{"formula": "GaMgLi₂", "sg": "P-43m, #215", "xc": "DFT-r2SCAN", "shear modulus [GPa]": 28, "Young's modulus [GPa]": 68}
{"formula": "half-Heusler SnPtZr", "xc": "DFT-r2SCAN", "shear modulus [GPa]": 71, "Young's modulus [GPa]": 182}
{"formula": "AlBeSr₂", "sg": "R3m, #160", "xc": "r2SCAN+rVV10", "shear modulus [GPa]": 12, "Young's modulus [GPa]": 30}
{"formula": "tungsten trioxide (WO₃)", "sg": "I23, #197", "xc": "DFT-r2SCAN", "shear modulus [GPa]": 31, "Young's modulus [GPa]": 74}
{"formula": "bismuth oxysulfide (Bi₂O₂S)", "sg": "Pnnm, #58", "xc": "r2SCAN+rVV10", "shear modulus [GPa]": 26, "Young's modulus [GPa]": 69}
{"formula": "InSb₂S₄Cl", "sg": "C2/m, #12", "xc": "r2SCAN+rVV10", "shear modulus [GPa]": 19, "Young's modulus [GPa]": 47}
{"formula": "TaNi₂BO₆", "sg": "Pnma, #62", "xc": "r2SCAN+U", "shear modulus [GPa]": 95, "Young's modulus [GPa]": 246}
{"formula": "FeAlBP3O12", "sg": "P-3", "xc": "r2SCAN+U", "shear modulus [GPa]": 55, "Young's modulus [GPa]": 134}
{"formula": "Ba5B4O10F2", "sg": "C2/c", "xc": "DFT-r2SCAN", "shear modulus [GPa]": 26, "Young's modulus [GPa]": 69}
{"formula": "wurtzite magnesium telluride", "xc": "r2SCAN+rVV10", "shear modulus [GPa]": 13, "Young's modulus [GPa]": 34}
{"formula": "VMgN₂", "sg": "R-3m, #166", "xc": "DFT-PBEsol", "shear modulus [GPa]": 168, "Young's modulus [GPa]": 403}
{"formula": "Ir₇OsSc₈", "sg": "Pm-3m, #221", "xc": "DFT-r2SCAN", "shear modulus [GPa]": 90, "Young's modulus [GPa]": 233}
{"formula": "lithium nickel oxide (LiNiO₂)", "sg": "I4₁/amd, #141", "xc": "r2SCAN+U", "shear modulus [GPa]": 95, "Young's modulus [GPa]": 234}
{"formula": "FeSi-type ruthenium monosilicide", "xc": "DFT-r2SCAN", "shear modulus [GPa]": 114, "Young's modulus [GPa]": 291}
{"formula": "La₂SrC₆", "sg": "P2₁/c, #14", "xc": "DFT-r2SCAN", "shear modulus [GPa]": 37, "Young's modulus [GPa]": 97}
{"formula": "InAuZn₂Te₄", "sg": "Pc, #7", "xc": "r2SCAN+rVV10", "shear modulus [GPa]": 20, "Young's modulus [GPa]": 53}
{"formula": "Cd₂Sc₂O", "sg": "P-3m1, #164", "xc": "r2SCAN+rVV10", "shear modulus [GPa]": 52, "Young's modulus [GPa]": 132}
{"formula": "TiThMgBaO₆", "sg": "Pc, #7", "xc": "DFT-r2SCAN", "shear modulus [GPa]": 76, "Young's modulus [GPa]": 194}
{"formula": "BeMgO₂", "sg": "I-42d, #122", "xc": "DFT-r2SCAN", "shear modulus [GPa]": 76, "Young's modulus [GPa]": 197}
{"formula": "AgBaTeF", "sg": "P4/nmm, #129", "xc": "DFT-r2SCAN", "shear modulus [GPa]": 18, "Young's modulus [GPa]": 47}
{"formula": "Ni2SbTe2", "sg": "P63/mmc", "xc": "DFT-r2SCAN", "shear modulus [GPa]": 18, "Young's modulus [GPa]": 48}
{"formula": "Ti₂CaO₅", "sg": "Cmcm, #63", "xc": "DFT-r2SCAN", "shear modulus [GPa]": 67, "Young's modulus [GPa]": 178}
{"formula": "InPF₆", "sg": "R-3, #148", "xc": "DFT-r2SCAN", "shear modulus [GPa]": 6, "Young's modulus [GPa]": 16}
{"formula": "TaInO₃", "sg": "R-3, #148", "xc": "DFT-r2SCAN", "shear modulus [GPa]": 20, "Young's modulus [GPa]": 50}
{"formula": "RuK₄F₆", "sg": "R-3c, #167", "xc": "DFT-r2SCAN", "shear modulus [GPa]": 20, "Young's modulus [GPa]": 50}
{"formula": "Hg4ZnAs2Br4", "sg": "I-4", "xc": "r2SCAN+rVV10", "shear modulus [GPa]": 2, "Young's modulus [GPa]": 7}
{"formula": "Ga₁₂Mg₁₇", "sg": "I-43m, #217", "xc": "DFT-r2SCAN", "shear modulus [GPa]": 21, "Young's modulus [GPa]": 55}
{"formula": "YNbCo2Sb2", "sg": "P-4m2", "xc": "DFT-r2SCAN", "shear modulus [GPa]": 76, "Young's modulus [GPa]": 192}
{"formula": "Na6MgAl4CrO12", "sg": "Pc", "xc": "r2SCAN+U", "shear modulus [GPa]": 38, "Young's modulus [GPa]": 98}
{"formula": "CrCaP₂O₇", "sg": "P-1, #2", "xc": "r2SCAN+U", "shear modulus [GPa]": 37, "Young's modulus [GPa]": 93}
{"formula": "Sc₂NS", "sg": "P6₃/mmc, #194", "xc": "DFT-r2SCAN", "shear modulus [GPa]": 109, "Young's modulus [GPa]": 262}
{"formula": "Ba2InNbO6", "sg": "Fm-3m", "xc": "DFT-r2SCAN", "shear modulus [GPa]": 87, "Young's modulus [GPa]": 221}